Simulation summary

Fe3Pd4Ni intermetallic (I4/mmm)
functional: DFT-r2SCAN
heat of formation: -0.12 eV/atom

Ag3Pt intermetallic (Pm-3m)
functional: mBEEF
remark: doubtful: it includes the strain energy of another functional's geometry
heat of formation: 0.04 eV/atom

A15 Mo3Pt (Pm-3n)
functional: DFT-r2SCAN
heat of formation: -0.11 eV/atom

barium tantalum oxide (BaTaO3) (Pm-3m)
functional: DFT-PBEsol
heat of formation: -2.99 eV/atom

TaZrInAl intermetallic (P4mm)
functional: PET-OMAD-S (machine-learned potential)
heat of formation: -0.21 eV/atom

silver aluminum gallium oxide (Ag2AlGaO4) (R-3m), superlattice with 2/2 periodicity
functional: DFT (LDA)
remark: doubtful: it includes the strain energy of another functional's geometry
heat of formation: -1.98 eV/atom

MgCdZnHgSe4 (Pmm2), superlattice with 1/1 periodicity
functional: DFT-HSE06
heat of formation: -0.82 eV/atom

HfSn2 intermetallic (Cmcm)
functional: DFT-r2SCAN
heat of formation: -0.20 eV/atom